formula, symmetry, system, method, remark, result
Bi2CaSe4, R-3m, -, HSE06 + SOC, -, ratio of electrical conductivity to relaxation time at 300 K without doping 1.1e-05 ×10¹⁸ per Ω m s; ratio of electrical conductivity to relaxation time at 600 K without doping 0.0087 ×10¹⁸ per Ω m s; ratio of electrical conductivity to relaxation time at 900 K without doping 0.098 ×10¹⁸ per Ω m s
Ca3TeO6, P21/c, electrons, HSE06 + SOC, -, 300 K Seebeck coefficient when doped to 1e+18 carriers per cubic centimeter -415 uV/K; 300 K Seebeck coefficient when doped to 1e+19 carriers per cubic centimeter -223 uV/K; 300 K Seebeck coefficient when doped to 1e+20 carriers per cubic centimeter -73 uV/K; 300 K Seebeck coefficient when doped to 1e+21 carriers per cubic centimeter -36 uV/K
InSeF, C2/m, electrons in the conduction band, HSE06 + SOC, -, maximum PF/τ at 300 K 2.1 ×10¹⁰ W/(m K² s); maximum PF/τ at 600 K 5.7 ×10¹⁰ W/(m K² s); maximum PF/τ at 900 K 10 ×10¹⁰ W/(m K² s)
La3BS6, Cmc2_1, 300 K, r²SCAN, -, 50% thermal conductivity accumulation frequency at 100 nm grain size 43 cm⁻¹; 90% thermal conductivity accumulation frequency at 100 nm grain size 150 cm⁻¹
rock-salt PbTe, Fm-3m, electrons, HSE06 + SOC, -, 600 K Seebeck coefficient when doped to 1e+18 carriers per cubic centimeter -126 uV/K; 600 K Seebeck coefficient when doped to 1e+19 carriers per cubic centimeter -178 uV/K; 600 K Seebeck coefficient when doped to 1e+20 carriers per cubic centimeter -81 uV/K
MgNi4O8, R-3m, -, r2SCAN+U, -, average self-force constant of Mg 158 N/m; average self-force constant of Ni 506 N/m; average self-force constant of O 258 N/m
Ca5Sb3, P63/mcm, -, r2SCAN+rVV10, -, vibrational free energy F_vib at T = 50 K 24 meV per atom; vibrational free energy F_vib at T = 100 K 19 meV per atom; vibrational free energy F_vib at T = 200 K -5 meV per atom; vibrational free energy F_vib at T = 298 K -40 meV per atom; vibrational free energy F_vib at T = 600 K -192 meV per atom; vibrational free energy F_vib at T = 1000 K -452 meV per atom
Fe2VP3O12, C2/c, 300 K, r2SCAN+U, -, cubic-to-harmonic force ratio in percent at classical thermal displacements 13; percentage share of four-phonon interactions in the scattering of heat-conducting phonons 21; percentage contribution of tunneling to thermal conductivity 35
Tm6UO12, R-3, at 600 K, r²SCAN, -, lattice contribution to the thermal conductivity parallel to a 2.4 W/mK; lattice contribution to the b-axis thermal conductivity 2.4 W/mK; c-axis phonon thermal conductivity kph 3.1 W/mK
CuHoGe, P6_3/mmc, -, HSE, -, undoped electrical conductivity over relaxation time along the a axis at 300 K 230 ×10¹⁸ per Ω m s; undoped electrical conductivity over relaxation time along the a axis at 600 K 230 ×10¹⁸ per Ω m s; undoped electrical conductivity over relaxation time along the a axis at 900 K 230 ×10¹⁸ per Ω m s; intrinsic σ/τ along c at 300 K 75 ×10¹⁸ per Ω m s; intrinsic σ/τ along c at 600 K 79 ×10¹⁸ per Ω m s; intrinsic σ/τ along c at 900 K 87 ×10¹⁸ per Ω m s
LuCsS2, P6_3/mmc, -, r2SCAN+rVV10, without LO-TO splitting, highest Γ-point phonon frequency 294 cm⁻¹
Rh2Sb, Pnma, -, r²SCAN, -, a-axis resistivity at 300 K 90 uOhm cm; resistivity ρb at T = 300 K 69 uOhm cm; c-axis resistivity at 300 K 57 uOhm cm
CuK5Sb2, R-3m, -, r2SCAN+rVV10, -, cV(298 K) 0.388 J g⁻¹ K⁻¹
KSbP2O8, R-3, -, r²SCAN, -, mean atomic volume 14.0 A^3/atom
MoO5P, Cc, -, r2SCAN+U and HSE06, signs depend on the cell's orientation, piezoelectric charge coefficient d11 1.0 pC/N; piezoelectric charge coefficient d12 -3.0 pC/N; piezoelectric charge coefficient d13 7.3 pC/N; piezoelectric charge coefficient d15 11.3 pC/N; piezoelectric charge coefficient d24 -0.3 pC/N; piezoelectric charge coefficient d26 -0.1 pC/N
NaZn(CO3)(OH), Pc, -, r²SCAN, -, Froehlich coupling parameter of the electron polaron 3.36; conduction-band polaron binding energy 168 meV; electron polaron effective mass 1.1 m_e; Fröhlich α (holes) 8.27; average LO phonon energy 48 meV
AgBaP, P6_3/mmc, p-type transport, r2SCAN + SOC, "The undoped crystal's own electrons and holes change the coefficient by 10 μV/K or more up to 10¹⁸ per cm³ at 600 K and up to 10¹⁹ at 900 K, and the second set's often at heavier doping and lower temperature too. Those values hang on the gap, and on giving electrons and holes the same relaxation time. r2SCAN usually makes a gap too narrow. HSE06 gives these bands a gap of 0.74 eV", maximum PF/τ at 300 K 5.4 ×10¹⁰ W/(m K² s); maximum PF/τ at 600 K 15 ×10¹⁰ W/(m K² s); maximum PF/τ at 900 K 25 ×10¹⁰ W/(m K² s)
Te2SO7, Pmn2_1, -, r2SCAN+rVV10, -, root mean square displacement (RMSD) of O along the crystallographic a axis at 298 K 0.116 Å; rms displacement of O along the b axis at 298 K 0.116 Å; r.m.s. amplitude of thermal vibration of O along the c-axis at T = 298 K 0.123 Å
LiHgPO4, P-421m, -, r²SCAN, -, first-neighbor distance r(P–O) 1.54 Å; first-neighbor distance r(Li–O) 1.97 Å; first-neighbor distance r(Hg–O) 2.07 Å
NaIO2F2, Cmcm, -, r²SCAN, -, optical dielectric constant 2.60; ionic permittivity 4.77; n 1.61; birefringence 0.275; sub-bandgap reflectance 0.055; electronic polarizability volume 7.75 Å³ per formula unit
MnC2O4·2H2O, C2/c, -, r2SCAN+U+rVV10 and HSE06, -, static dielectric constant κ 5.3
Al2LiNaTe4, I-4, -, r2SCAN+rVV10, -, cV(298 K) 0.312 J g⁻¹ K⁻¹
PbGaO4B, Pnma, 600 K, r²SCAN, -, cubic-to-harmonic force ratio in percent at classical thermal displacements 19; percentage share of four-phonon interactions in the scattering of heat-conducting phonons 12; percentage contribution of tunneling to thermal conductivity 25
GdNa3Br6, P2_1/c, -, r2SCAN+rVV10, -, vibrational free energy F_vib at T = 50 K 17 meV per atom; vibrational free energy F_vib at T = 100 K 9 meV per atom; vibrational free energy F_vib at T = 200 K -22 meV per atom; vibrational free energy F_vib at T = 298 K -64 meV per atom; vibrational free energy F_vib at T = 600 K -239 meV per atom; vibrational free energy F_vib at T = 1000 K -531 meV per atom